r2SCAN meta-GGA predicts that a Zn atom (bonded to 4 O; 3.72 Å from the defect) at an O vacancy (charge +2; the missing O was bonded to 2 Ga and 1 Zn; nearest metals Ga at 1.8 Å, Ga at 2.0 Å, Zn at 2.3 Å, Zn at 3.0 Å and Zn at 3.7 Å) in low-density a-InGaZnO4 model with ρ = 5.24 g·cm⁻³ (remark: such values missed their lab check; a learned potential made the glass; includes a lasting rearrangement of the glass) has a quadrupole coupling C_Q of ⁶⁷Zn of -16.2 MHz and a field-gradient asymmetry η of 0.32.

r²SCAN+rVV10 gives the reaction O-H* + O-Mg(C5H5)* → (O)2Mg* + CpH (later ligand exchange; following O-H* + MgCp2 → O-Mg(C5H5)* + CpH; the grafted Mg is bonded to one O and one OH of the surface) on OH-terminated amorphous SiO2 (4.1 OH/nm²) (1.45 nm² cell) (remark: one patch of a glass that a learned potential made) a zero-point correction to the activation barrier of -0.13 eV and a zero-point correction to the reaction energy (to the separated products) of -0.05 eV.

rev-vdW-DF2 predicts that an ordered monolayer of the thiol C12H10S (R-SH → RS* + ½ H2, R = biphenyl-4-yl) on adsorbate-free Cu(100) surface (remark: not checked against measurements; without the metal adatoms that real thiolates bind; a small difference, which magnifies errors) has a reaction energy per added molecule (on going from 3.94 to 4.51 per nm², negative if favourable) of -2.0 eV and a reaction energy per added molecule (on going from 4.51 to 5.26 per nm², negative if favourable) of -0.9 eV.

r²SCAN+rVV10 predicts that a full inhibitor layer of HCOOH (bound by HCOOH + NH2* → CHO2* + NH3) on amorphous Si3N4 with surface densities of 4.3 NH2 and 4.3 NH per nm² (1.16 nm² cell, 4.3 molecules per nm²) (remark: this method missed its lab check on layers' densities and losses; one patch of a glass that a learned potential made; the slab has a lower form) has a mean reaction energy per molecule of -0.49 eV and a reaction energy of putting back the most weakly held molecule of -0.39 eV.

HSE06 on r²SCAN geometries gives an O atom (bonded to 2 In and 1 Ga; 3.49 Å from the defect) at interstitial H (charge -1; as H on metal; nearest metals Ga at 1.5 Å, Ga at 2.8 Å, Ga at 3.1 Å, Ga at 3.3 Å and In at 3.4 Å) in amorphous ternary oxide containing indium and gallium in a mole ratio of 1 to 5 (remark: such values missed their lab check; a learned potential made the glass; usually not the lowest form at this charge) a quadrupole coupling C_Q of ¹⁷O of 3.46 MHz.

CCSD(T)//PBE0-D3(BJ) gives the gas-phase reaction ReF6 → ReF5 + F (remark: spin-orbit coupling is treated only roughly) a bond dissociation enthalpy at 298 K of 372.5 kJ/mol.

HSE06 on r²SCAN geometries predicts that a Zn atom (bonded to 4 O at 1.97 to 2.01 Å) in amorphous ternary oxide containing indium and zinc in a mole ratio of 1 to 5 (defect-free, quenched sample 2) (remark: such values missed their lab check; a learned potential made the glass) has a quadrupole coupling C_Q of ⁶⁷Zn of -17.6 MHz.

r2SCAN meta-GGA gives a Ga atom (bonded to 5 O; 2.84 Å from the defect) at interstitial H (charge -1; as a hydroxyl; nearest metals Ga at 2.4 Å, Ga at 2.4 Å, Ga at 2.5 Å, Ga at 2.8 Å and Ga at 3.2 Å) in amorphous Ga2O3 (remark: not checked against measurements; a learned potential made the glass; metals trap two of the electrons, and in HSE06 such forms are almost never as stable as charge +1; includes a lasting rearrangement of the glass; without the cell's charged background, about 0.2 eV higher per unit of positive charge; with the core hole its sign may differ) an initial-state Ga 1s binding-energy shift (relative to its element's mean in the defect-free film) of 0.52 eV and an initial-state Ga 1s binding-energy shift (relative to the same atom without the defect) of -0.01 eV.